Calculated properties

[RPBE//r²SCAN+rVV10] Si(100)-(2×1) passivated with one F per dimer atom (two per dimer), etch step F(g) → F (on its neighbour Si), with the surface's Si-Si parted (the first reaction of F• near the Si-Si dimer bond of (*O)(*Si)(*SiF)SiF; O inserted in one of its back bonds), periodic surface cell, 1.18 nm² in area (remark: not checked against measurements; its electronic state is in doubt): reaction energy with the separated reactants as the zero of energy = -3.34 eV
[r²SCAN on r²SCAN+rVV10 geometries] low-density a-SiO2, reaction Si-O + H2 → Si-H + H-O of one molecule with one Si-O bond, attack on Si bonded to 4 O, cleaving one typical 1.62 Å bond to O that bridges 2 Si at 129° (remark: the same calculation in r2SCAN+rVV10 missed its lab check on reaction energies; the glass is a bond-switching model): reaction energy relative to the gas-phase molecule and the pristine glass (negative = exothermic) = 1.71 eV
[HSE06-D3(BJ)//r²SCAN+rVV10] hydrogen-passivated Si0.5Ge0.5(100)-2×1 surface with a single H bonded to every dimer atom, etch step (*Ge)(*GeH)(*Si)SiH → the surface without it + SiH2(g) (SiH2 leaving, with its neighbour's H), at the Si that starts bonded to H at 1.49, Si at 2.36, Ge at 2.40 and Ge at 2.45 Å, whose 2.40 Å bond breaks, whose 2.36 Å bond breaks, whose 2.45 Å bond breaks, 1.22 nm² cell (remark: not checked against measurements; one random arrangement of the alloy): reaction energy (to the separated products, at the best site found) = 5.99 eV
[optB88-vdW//rev-vdW-DF2] the reaction SiH3Cl* → SiH3* + Cl* on Co/Si-terminated CoSi(100) precovered with 2.6 acac per nm², 1.56 nm² cell, acac: acetylacetonate (remark: not checked against measurements): reaction energy with each species adsorbed separately = -0.01 eV
[optB88-vdW//rev-vdW-DF2] CH3CHCH* → CH3CCH* + H* on the Si-terminated Mo5Si3(110) surface (remark: not checked against measurements): reaction energy with each species adsorbed separately = -0.39 eV
[r²SCAN+rVV10//rev-vdW-DF2] CCHCHCHCC* decomposition to CCHCHCHC* + C* on Si-terminated TiSi (210) (axes ordered b < c < a) (remark: not checked against measurements; the surface itself rearranges): reaction energy with each species adsorbed separately = 0.77 eV
[optB88-vdW//rev-vdW-DF2] CH3NC(CH2)N* dissociation to CH2CN* + CH3N* on NiAl(100)-Al (remark: not checked against measurements): reaction energy with each species adsorbed separately = 0.14 eV
[rev-vdW-DF2 on r²SCAN+rVV10 geometries] a-SiC:H with 42 at.% H (modeled as Si40C44H60), reaction Si-C + H2S → Si-SH + H-C of one molecule with one Si-C bond, at one 1.89 Å Si–C bond chosen for a low-energy product, with the attacked Si bonded to 4 C and the leaving C bonded to 1 H and 3 Si at 84°, 113° and 116° to the bond (remark: the same calculation in r2SCAN+rVV10 missed its lab check on reaction energies; the glass is a bond-switching model): reaction energy relative to the gas-phase molecule and the pristine glass (negative = exothermic) = -1.02 eV
[RPBE//r²SCAN+rVV10] Ni(111) with 1.2 Cl/nm² on the terrace, etch step *NiCl + *Cl → NiCl2(g) (the Ni is an adatom, and takes Cl from the terrace), periodic surface cell, 0.83 nm² in area (remark: not checked against measurements): reaction energy with the adsorbed products as the final state = -0.21 eV
[r²SCAN+rVV10//rev-vdW-DF2] O-transfer step from adsorbed OC(O)CC(O)O to the Ir(100) surface, OC(O)CC(O)O* → OC(O)CCO* + O* (remark: not checked against measurements): reaction energy with each species adsorbed separately = 0.40 eV
[RPBE//rev-vdW-DF2] elementary reaction SiH2I2* → SiHI2* + H* on Si-terminated WSi2(112) (tetragonal phase) at a preadsorbed Si coverage of 14.5 nm⁻², slab area 1.24 × 10⁻¹⁴ cm² per cell (remark: not checked against measurements; the surface itself rearranges; the layer rearranges into a lower form than its reference; an adsorbed state may be short-lived; the search may have missed a lower arrangement of the layer): reaction energy with each species adsorbed separately = -1.22 eV
[optB88-vdW//rev-vdW-DF2] the reaction Pt(Cp)* → Pt* + (Cp)* on Pt(111) (remark: this method puts whole depositions too far uphill): reaction energy with each species adsorbed separately = 0.13 eV
[PBE0-D3(BJ) on r²SCAN+rVV10 geometries] sp²-bonded amorphous BN, reaction B-N + HBr → B-Br + H-N of one molecule with one B-N bond, attack on B bonded to 3 N, cleaving one typical 1.46 Å bond to N that links 3 B, at 121° and 129° to that bond (remark: the same calculation in r2SCAN+rVV10 missed its lab check on reaction energies; the glass is a bond-switching model; the molecule splits at another bond first; the attacked bond doesn't fully break): reaction energy relative to the gas-phase molecule and the pristine glass (negative = exothermic) = 0.18 eV
[PBE0-D3(BJ) on r²SCAN+rVV10 geometries] InGaZnO4 (amorphous), reaction In-O + HBr → In-Br + H-O of one molecule with one In-O bond, on average for 3 bonds taken as representative (remark: the same calculation in r2SCAN+rVV10 missed its lab check on reaction energies; a learned potential made the glass; the search is unsure in glasses with a metal; at some sites the attacked bond doesn't fully break): reaction energy relative to the gas-phase molecule and the pristine glass (negative = exothermic) = 1.46 eV
[RPBE//r²SCAN+rVV10] (0001) surface of α-Al2O3, hydroxylated with 15.3 bridging OH per nm², reaction O-H* + O-Zr(OH)3* → (O)2Zr(OH)2* + H2O (condensation; following O-H* + ZrCl4 → O-ZrCl3* + HCl and then O-ZrCl3* + H2O → O-ZrCl2(OH)* + HCl and then O-ZrCl2(OH)* + H2O → O-ZrCl(OH)2* + HCl and then O-ZrCl(OH)2* + H2O → O-Zr(OH)3* + HCl; the grafted Zr is bonded to one O and two OH of the surface), simulation box cross-sectional area: 1.37 nm2 (remark: not checked against measurements): energy of the separated products relative to the initial state = 0.81 eV, reaction energy to the separated products, at the best site found = 0.68 eV, ΔE to the adsorbed products (before desorption) = 0.34 eV, ΔE_des (gaseous product) = 0.47 eV
[r²SCAN on r²SCAN+rVV10 geometries] Hf2Si2O5N2 (amorphous), reaction Si-N + HBr → Si-Br + H-N of one molecule with one Si-N bond, one typical site, r(Si–N) = 1.72 Å, CN of attacked Si = 2 O + 2 N, CN of leaving N = 3 Si, θ(Si–N–Si) = 109°, 128° from the reacting bond (remark: the same calculation in r2SCAN+rVV10 missed its lab check on reaction energies; a learned potential made the glass; other bonds change too; the search is unsure in glasses with a metal; the molecule splits at another bond first; the attacked bond doesn't fully break): reaction energy relative to the gas-phase molecule and the pristine glass (negative = exothermic) = 1.61 eV
[rev-vdW-DF2] reaction SiH4* → SiH3* + H* on Si-terminated IrSi(011) (axes b < a < c) precovered with 4.4 PF3 per nm², slab area 1.57 × 10⁻¹⁴ cm² per cell (remark: not checked against measurements; an adsorbed state may be short-lived): reaction energy with each species adsorbed separately = -0.62 eV
[ωB97M-V//r²SCAN+rVV10] AlN(10-10) with Al-NH2 and N-H surface groups, one on each top Al and N atom, reaction N-H* + N-Ta(NH2)4* → (N)2Ta(NH2)3* + NH3 (condensation; following N-H* + TaCl5 → N-TaCl4* + HCl and then N-TaCl4* + NH3 → N-TaCl3(NH2)* + HCl and then N-TaCl3(NH2)* + NH3 → N-TaCl2(NH2)2* + HCl and then N-TaCl2(NH2)2* + NH3 → N-TaCl(NH2)3* + HCl and then N-TaCl(NH2)3* + NH3 → N-Ta(NH2)4* + HCl; the grafted Ta is bonded to one N of the surface), slab model with a 0.93 nm² lateral cell (remark: not checked against measurements; a surface group had already gained or lost an atom, unlike in the equation; the initial surface has a lower form; the starting fragment isn't quite the equation's): E_rxn to fully separated products = 1.02 eV, reaction energy to the separated products at the best site found = 0.11 eV, ΔE(ads. products), pre-desorption reaction energy = -0.05 eV
[r²SCAN+rVV10//rev-vdW-DF2] formation of cyclo[C(CH2CH3)CH2CH2CH2CH2]* and H* from cyclo[CH(CH2CH3)CH2CH2CH2CH2]* on the RuAl(110) facet with Al/Ru termination (remark: not checked against measurements; the slab's lower magnetic state isn't used): reaction energy with each species adsorbed separately = 0.07 eV
[rev-vdW-DF2 on r²SCAN+rVV10 geometries] La2O3 (amorphous), reaction La-O + HBr → La-Br + H-O of one molecule with one La-O bond, one typical reaction site, bond length 2.48 Å, first shell of the attacked La: 7 O, of the leaving O: 4 La at 93°, 98° and 103° to the bond (remark: the same calculation in r2SCAN+rVV10 missed its lab check on reaction energies; a learned potential made the glass; other bonds change too; the search is unsure in glasses with a metal; the molecule falls apart with no barrier; the attacked bond doesn't fully break; includes a lasting rearrangement of the glass): reaction energy relative to the gas-phase molecule and the pristine glass (negative = exothermic) = -0.85 eV
[rev-vdW-DF2] decomposition of CH3CH2C* into CH3CHC* and H* over Si/Ti-terminated TiSi2(131) in the C54 phase (lattice constants ordered a < b < c) (remark: not checked against measurements): reaction energy with each species adsorbed separately = 0.19 eV
[RPBE//rev-vdW-DF2] the reaction CH3CH2OH* → CH3CH2O* + H* on Ru(0001) precovered with 2.9 tmm per nm², 1.02 nm² cell, tmm: trimethylenemethane (remark: not checked against measurements): reaction energy with each species adsorbed separately = 0.70 eV
[r²SCAN+rVV10] fluorinated anatase TiO2(101), with 5.2 terminal F and 5.2 bridging F per nm², etch step *TiF + *O + HF(g) + HF(g) → *TiF-F + *O-H + HF(g), where F is shared with Ti (HF splitting its H-F bond over TiF and O, with a second HF as the proton's relay), at a site with one Ti that starts bonded to O at 1.86, O at 1.93, O at 1.93, O at 1.96, O at 2.00 and F at 1.98 Å, 1.16 nm² cell (remark: not checked against measurements; an adsorbed atom ends beneath the surface): reaction energy from separated reactants to separated products at the most favorable site found = 0.28 eV
[RPBE//rev-vdW-DF2] reaction [CH3][N]1[SiH]2[N]([CH3])[C]12[CH3]* → cyclo[C(CH3)(NCH3)N(CH3)SiH]* on Ni/Si-terminated NiSi(010) (axes b < a < c) (remark: not checked against measurements; a pose with a barely broken bond is lower): reaction energy with each species adsorbed separately = 0.38 eV